First-principles data

r2SCAN+rVV10 with HSE06 band edges gives the Ni₃S₂(101̄1)/KMgH₃(100) interface (remark: this method failed a lab check: a barrier's change between two metals on one substrate) an electron barrier of 1.68 eV and a hole barrier of 1.93 eV. r2SCAN with HSE06 band edges gives Ho on top of Cd₂SeTe(001) (remark: this method failed a lab check: a barrier's change between two contacts on one III–V crystal; this method failed a lab check: a barrier's change between two nitrides or other such compounds on Si or Ge; 4f levels left out) an electron barrier of -0.41 eV and a hole barrier of 1.51 eV. r2SCAN+rVV10 with HSE06 band edges predicts that the Mo₂C(010)/cubic CdS(110) interface (remark: this method failed a lab check: a barrier's change between two metals on one substrate) has an electron barrier of -0.03 eV and a hole barrier of 2.14 eV. r2SCAN+rVV10 with HSE06 band edges predicts that an Au(001) coating on LiGaO₂(100) (β-NaFeO2 type) has an electron barrier of 1.74 eV. r2SCAN+rVV10 with HSE06 band edges gives the HfSiS–ML BiOCl interface (remark: this method failed a lab check: a barrier's change between two contacts, against spectra) an electron barrier of -0.025 eV. r2SCAN with hybrid band edges predicts that a-Ti₀.₈Zr₀.₂O₂ on a Si₃Ge substrate (remark: a learned potential made the glass; this method failed its lab check) has an electron barrier of 0.306 eV. r2SCAN+rVV10 with HSE06 band edges gives the VSe₂–ML BiOI interface (remark: this method failed a lab check: a barrier's change between two contacts, against spectra) an electron barrier of 0.27 eV. r2SCAN+rVV10 with HSE06 band edges gives Fm-3m PtIn2(110) on Pbca ZnAs(010) (remark: this method failed a lab check: a barrier's change between two metals on one substrate) an electron barrier of 0.70 eV and a hole barrier of 0.21 eV. r2SCAN+rVV10 with HSE06 band edges gives the Nb₃Si₂(110)/Pb₂ZrTiO₆(100) [perovskite (110)] interface (remark: this method failed a lab check: a barrier's change between two metals on one substrate) an electron barrier of 0.23 eV. r2SCAN+rVV10 with HSE06 band edges predicts that the Mo₂C(010)/MgGeAs₂(101) interface (remark: this method failed a lab check: a barrier's change between two metals on one substrate) has an electron barrier of 1.04 eV and a hole barrier of 0.47 eV. r2SCAN+rVV10 with HSE06 band edges predicts that a Ta(110) coating on LaScO₃(010) (orthorhombic perovskite type) has an electron barrier of 2.04 eV. r2SCAN with hybrid band edges gives a-La₀.₉Sr₀.₁O₁.₄₅ on a Si substrate (remark: a learned potential made the glass; this method failed its lab check) an electron barrier of 1.499 eV. r2SCAN with HSE06 band edges gives AuPb2 on β-Ga2O3(100) (remark: this method failed its lab check) an electron barrier of 0.19 eV. r2SCAN+rVV10 with HSE06 band edges predicts that the TaS₂–ML BiOCl interface (remark: this method failed a lab check: a barrier's change between two contacts, against spectra) has an electron barrier of 1.264 eV. r2SCAN+rVV10 with HSE06 band edges gives an Au(111) coating on LiTaO₃(112̄0) (lithium niobate type) an electron barrier of 1.80 eV. r2SCAN+rVV10 with HSE06 band edges predicts that monolayer BiOI on TaS2 (remark: this method failed a lab check: a barrier's change between two contacts, against spectra) has an electron barrier of 1.108 eV. r2SCAN+rVV10 with HSE06 band edges predicts that the NiSi₂(110)/BiAlO₃(112̄0) interface (remark: this method failed a lab check: a barrier's change between two metals on one substrate) has an electron barrier of 0.47 eV. r2SCAN+rVV10 with HSE06 band edges gives the PdSb₂(100)/FeSe₂(010) interface (remark: this method failed a lab check: a barrier's change between two metals on one substrate) an electron barrier of 0.99 eV and a hole barrier of 0.56 eV. r2SCAN+rVV10 with HSE06 band edges predicts that P63/mmc C(0001) on Pm-3m CsPbF3(110) (remark: this method failed a lab check: a barrier's change between two metals on one substrate) has an electron barrier of 2.08 eV. r2SCAN+rVV10 with HSE06 band edges predicts that the Zr₅Al₃C(0001)/CaAgAs(101̄0) interface (remark: this method failed a lab check: a barrier's change between two metals on one substrate) has an electron barrier of 0.13 eV and a hole barrier of -0.07 eV. r2SCAN+rVV10 with HSE06 band edges predicts that the NiAs(101̄1)/InS(100) interface (remark: this method failed a lab check: a barrier's change between two metals on one substrate) has an electron barrier of 0.04 eV. r2SCAN+rVV10 with HSE06 band edges predicts that an Ag(001) coating on AlPO₄(101̄2) (berlinite type) has an electron barrier of 3.03 eV. r2SCAN+rVV10 with HSE06 band edges predicts that the ZrSi₂(010)/Bi₄Si₃O₁₂(100) interface (remark: this method failed a lab check: a barrier's change between two metals on one substrate) has an electron barrier of 2.06 eV. r2SCAN+rVV10 with HSE06 band edges gives monolayer BiOI on VS2 (remark: this method failed a lab check: a barrier's change between two contacts, against spectra) an electron barrier of 0.70 eV.